DFT results

At the HSE06 level, intermetallic LuPb2 (I4/mmm) (remark: doubtful: it includes the strain energy of another functional's geometry) shows an E_f of -0.20 eV per atom. At the PET-OMAD-S (machine-learned potential) level, TaNb2Mo5C8 (tantalum niobium molybdenum carbide) (Pm) shows an E_f of -0.27 eV per atom. According to LDA, Ge1 Mg2 O8 Zn4 (I4/mmm) (remark: doubtful: it includes the strain energy of another functional's geometry) has an E_f of -2.09 eV per atom. According to LAK, Ba2 Ge1 O4 (P2_1/m) (remark: doubtful: it includes the strain energy of another functional's geometry) has an E_f of -2.71 eV per atom.